{"compound": "rearranged form of amorphous Al2O3 with F", "system": "recoil ejection of O from the surface, kick along the outward normal to the O atom, which has 3 O-Al bonds to the surface and lies 1.41 Å below the highest atom, 1.11 nm² cell at 0 K, one trajectory after a recoil of 12.66 eV", "method": "r2SCAN molecular dynamics", "remark": "a learned potential made the glass", "O restoring force (t = 58.94 fs) [eV/Å]": 0.45}